Simulation summary

CuAu-ordered GaAs₀.₅Sb₀.₅ (-2.4% equibiaxial strain in (001)) was studied in r²SCAN+SOC (remark: doubtful: the gap is so narrow that the bands may be crossed or inverted), where its calculated energy gap equals 0.13 eV. Experiment gives unstrained GaAs0.5Sb0.5 (alloy, F-43m) a band gap of 0.81 eV.

LiZn [Pm-3m] was studied in r2SCAN meta-GGA, where its calculated energy gap equals 0.00 eV.